Computed values

Task: estimate the DFT-r2SCAN result for the (100) facet of In4 Ir1 Sc5 [P4/mmm] (top layer IrIn4, then 5 Sc and, on the other side, top layer 5 Sc, then IrIn4).
Answer: average surface energy 1.54 J/m^2 and mean tensile surface stress τ (in-plane average) 0.7 N/m

Task: estimate the r2SCAN+rVV10 result for the (103) surface of AgIn2AsSe2 [I-4m2] (ending in half a plane of AsSe2 over AgIn2).
Answer: average surface energy 0.75 J/m^2 and mean tensile surface stress τ (in-plane average) 0.4 N/m

Q: What does r2SCAN+rVV10 give for the (010) surface of La6As5Te [C2/m] (ending in 2 As over 2 La and, on the other side, ending in La2AsTe over 2 As)?
A: The average surface energy is 1.22 J/m^2 and the mean tensile surface stress τ (in-plane average) is 0.9 N/m.

Task: estimate the DFT-r2SCAN result for the (10-11) surface of Zr3C2S [P63/mmc] (ending in S (out of CS) over Zr (out of 3 Zr), Zr, C (out of CS), Zr, C, CS and 3 Zr and, on the other side, ending in Zr over C, S (out of CS), 2 Zr (out of 3 Zr), Zr, C (out of CS) and C).
Answer: average surface energy 2.11 J/m^2 and mean tensile surface stress τ (in-plane average) 2.3 N/m

Q: What does DFT-r2SCAN give for the (100) facet of C1 N3 Ti4 [Pm-3m] (top layer Ti2CN, then Ti2N2 and, on the other side, top layer Ti2N2, then Ti2CN)?
A: The average surface energy is 1.52 J/m^2 and the mean tensile surface stress τ (in-plane average) is 4.0 N/m.

Q: What does DFT-r2SCAN give for the (100) facet of ordered Ga0.5Al0.5P [P-4m2] (top layer AlP, then GaP and, on the other side, top layer GaP, then AlP)?
A: The average surface energy is 0.98 J/m^2, the empty surface state depth below EC is 0.46 eV and the mean tensile surface stress τ (in-plane average) is 0.6 N/m.

Q: What does DFT-r2SCAN give for the (11-20) surface of BaBAsO5 [P3121] (ending in half a plane of O over BaAs (out of BaBAs), 2 O and 2 B and, on the other side, ending in 2 O over 2 O, Ba2As2, 2 O, B (out of BaBAs), O, 2 O, half a plane of O and 2 B)?
A: The average surface energy is 0.62 J/m^2, the filled surface-state position with respect to the VB maximum is 0.30 eV and the mean tensile surface stress τ (in-plane average) is 0.9 N/m.

Q: What does DFT-r2SCAN give for the (100) surface of Ba2MgReO6 [Fm-3m] (ending in O over 2 Ba and, on the other side, ending in MgReO4 over O)?
A: The average surface energy is 1.23 J/m^2 and the mean tensile surface stress τ (in-plane average) is 1.7 N/m.

Task: estimate the DFT-r2SCAN result for the (101) surface of AgCuHgGeS4 [I-4] (ending in half a plane of Hg over S).
Answer: average surface energy 0.37 J/m^2 and mean tensile surface stress τ (in-plane average) -0.2 N/m

Task: estimate the r2SCAN+rVV10 result for the (001) facet of Ag1 Ba8 Bi5 [I-4] (top layer a half-occupied layer of Ag, then 2 Ba).
Answer: average surface energy 0.62 J/m^2, empty surface state depth below EC 0.20 eV and mean tensile surface stress τ (in-plane average) 0.1 N/m

Task: estimate the r2SCAN+rVV10 result for the (10-1) facet of Te6 Ti1 Zr2 [C2/m] (top layer Te, then Zr and, on the other side, top layer Te, then Ti).
Answer: average surface energy 0.37 J/m^2 and mean tensile surface stress τ (in-plane average) 0.1 N/m

Q: What does DFT-r2SCAN give for the (001) facet of Co1 Ni2 Sc8 [C2/m] (top layer ScNi, then Sc and, on the other side, top layer Sc, then Sc and Co)?
A: The average surface energy is 1.48 J/m^2 and the mean tensile surface stress τ (in-plane average) is 2.0 N/m.

Q: What does DFT-r2SCAN give for the (001) surface of Zr2TiPd4As4 [Pm] (ending in Zr over As and Pd and, on the other side, ending in As over Pd, Pd, As and Ti)?
A: The average surface energy is 1.46 J/m^2 and the mean tensile surface stress τ (in-plane average) is 1.2 N/m.

Task: estimate the r2SCAN+rVV10 result for the (101) facet of As1 La4 Se3 [I4/mmm] (top layer LaSe, then LaSe and LaAs and, on the other side, top layer LaSe, then LaAs).
Answer: average surface energy 1.02 J/m^2 and mean tensile surface stress τ (in-plane average) 0.8 N/m

Q: What does DFT-r2SCAN give for the (11-1) facet of Cu2 Ga2 S3 Te1 [C2] (top layer Cu, then 2 S and, on the other side, top layer CuGaTeS, then Ga)?
A: The average surface energy is 0.44 J/m^2 and the mean tensile surface stress τ (in-plane average) is 0.4 N/m.

Q: What does DFT-r2SCAN give for the (101) facet of Mg1 N4 Zr3 [I4/mmm] (top layer MgN, then ZrN and, on the other side, top layer ZrN, then ZrN and ZrN)?
A: The average surface energy is 2.15 J/m^2 and the mean tensile surface stress τ (in-plane average) is 0.1 N/m.

Q: What does r2SCAN+U give for the (10-11) facet of 4H-strontium manganite (top layer O (out of SrO3), then Sr and, on the other side, top layer SrO2 (out of SrO3), then Sr)?
A: The average surface energy is 1.22 J/m^2, the filled surface-state position with respect to the VB maximum is 0.16 eV, the empty surface state depth below EC is 0.57 eV and the mean tensile surface stress τ (in-plane average) is 0.3 N/m.

Task: estimate the DFT-r2SCAN result for the (10-11) facet of Mg1 O6 Ru2 [P321] (top layer O (out of RuO3), then Ru and, on the other side, top layer RuO2 (out of RuO3), then 3 O).
Answer: average surface energy 1.45 J/m^2 and mean tensile surface stress τ (in-plane average) -1.2 N/m

Task: estimate the DFT-r2SCAN result for the (10-11) facet of 6H-perovskite Ba3NiIr2O9 (top layer BaO, then BaO and, on the other side, top layer Ni, then Ba2O6).
Answer: average surface energy 0.89 J/m^2 and mean tensile surface stress τ (in-plane average) 0.5 N/m

Q: What does DFT-r2SCAN give for the (0001) surface of Zr5Sb3S [P63/mcm] (ending in Zr3Sb3 over Zr2S and, on the other side, ending in Zr2S over Zr3Sb3)?
A: The average surface energy is 1.28 J/m^2 and the mean tensile surface stress τ (in-plane average) is 0.7 N/m.

Task: estimate the DFT-r2SCAN result for the (001) surface of BaC8 [Fddd] (ending in 8 C over Ba and, on the other side, ending in Ba over 8 C).
Answer: average surface energy 0.37 J/m^2 and mean tensile surface stress τ (in-plane average) 1.3 N/m

Q: What does DFT-r2SCAN give for the (100) facet of Ga4 Mo1 [Im-3m] (top layer 4 Ga, then Mo and, on the other side, top layer Mo, then 4 Ga)?
A: The average surface energy is 1.63 J/m^2 and the mean tensile surface stress τ (in-plane average) is 1.4 N/m.

Task: estimate the DFT-r2SCAN result for the (111) facet of Cu2 Mg1 S3 Se1 Si1 [Cm] (top layer S, then Si, S and Cu and, on the other side, top layer Cu, then S).
Answer: average surface energy 0.56 J/m^2, empty surface state depth below EC 0.36 eV and mean tensile surface stress τ (in-plane average) 0.2 N/m

Q: What does DFT-r2SCAN give for the (10-11) surface of HfZrN2 [R-3m] (ending in Zr over N and, on the other side, ending in N over Hf)?
A: The average surface energy is 2.36 J/m^2 and the mean tensile surface stress τ (in-plane average) is 0.3 N/m.